Calculated properties

formula  symmetry  case  method  remark  result
hexagonal PdNi5 intermetallic  P-6m2  -  vdW-DF-C09  -  density of states within about 0.2 eV of the Fermi level 2.033 states/eV per atom; spin polarisation near the Fermi level -81.55 %; largest spin moment on one atom 0.686 μB
orthorhombic lanthanum copper oxide La2Cu2O5(010) slab  Pbam  20.8 Å thick  DFT (PBEsol)  -  density of states within about 0.2 eV of the Fermi level 0.316 states/eV per atom
tetragonal titanium telluride Ti5Te4(101) slab  I4/m  3.4 Å thick  DFT (LDA)  -  density of states within about 0.2 eV of the Fermi level 1.009 states/eV per atom
rhombohedral Mn3Fe3Co intermetallic  R3m  (11-20) face, 3.6 Å thick  DFT (PBEsol)  not the ground state; doubtful  density of states within about 0.2 eV of the Fermi level 1.070 states/eV per atom; spin polarisation near the Fermi level -6.83 %; largest spin moment on one atom 3.417 μB
tetragonal CoPtNi2 intermetallic  I-4m2  (100) face, 7.2 Å thick  HISS  doubtful: the cells may be in different spin or electronic states, so their differences needn't come from the stated change  density of states within about 0.2 eV of the Fermi level 0.169 states/eV per atom; spin polarisation near the Fermi level 24.68 %; largest spin moment on one atom 2.568 μB
trigonal zirconium titanium niobium nitride ZrTiNb2N4  P3m1  -  hybrid DFT (HSE06)  -  density of states within about 0.2 eV of the Fermi level 0.216 states/eV per atom
hexagonal calcium nickel silicide CaNiSi2(11-20) slab  P6_3/mmc  7.7 Å thick  DFT (r2SCAN)  -  density of states within about 0.2 eV of the Fermi level 0.390 states/eV per atom
monoclinic hafnium sulfide Hf2S3(010) slab  C2/m  5.3 Å thick  DFT (PBEsol)  -  density of states within about 0.2 eV of the Fermi level 0.493 states/eV per atom
orthorhombic PtSbSe  Pmn2_1  -  HSEsol  -  density of states within about 0.2 eV of the Fermi level 0.433 states/eV per atom
Mo2Pd3 intermetallic  -  slab cut parallel to the (001) plane, ~10 Å thick ({100} of the parent cubic lattice), outermost Pd replaced by Ni  DFT (PBEsol)  -  density of states within about 0.2 eV of the Fermi level 1.112 states/eV per atom
orthorhombic VW2GeSi5  Fmm2  -  DFT (LDA)  -  density of states within about 0.2 eV of the Fermi level 0.328 states/eV per atom
Ti2NiAl3  -  (10-10) film, about 9 Å thick (on the ordered crystal's own axes), with Pt for the outermost Al  DFT (PBEsol)  -  density of states within about 0.2 eV of the Fermi level 1.005 states/eV per atom; spin polarisation near the Fermi level -6.75 %; largest spin moment on one atom 0.307 μB